Simulation summary

Na2BaCuF8 in P-1 was studied in hybrid DFT (HSE06), where its computed band gap equals 3.6 eV.
Within DFT (r2SCAN), Ti6NbIr5 in Cmmm is found to have an average QTAIM atomic volume of Ti of 9.2 Å3, an average QTAIM atomic volume of Nb of 16.9 Å3 and an average QTAIM atomic volume of Ir of 21.8 Å3.
Ba2Ag4SnBi3 in No. 115 was studied in r²SCAN+rVV10, where its absorption cross section per unit volume of a small sphere in water from 400 to 700 nm equals 16 μm²/μm³ and its absorption cross section per unit volume of a small sphere in water from 700 to 1350 nm equals 9.9 μm²/μm³.
Within DFT (r2SCAN), TiNb5C4 in No. 12 is found to have an elastic constant C46 of -20.5 GPa.